Calculated properties

Calculations on triclinic CoCu2GeAs3 (space group P-1, no. 2) with r2SCAN+rVV10 yield a density of 7.31 g/cm3, an E_compound − E_competing phases of 97 meV/atom and an electronic DOS g(E_F) of 0.18 per eV per atom.
Calculations on BaGe2NbN5 (space group P63mc) with r²SCAN yield a magnetization M of 0.00 μB per atom.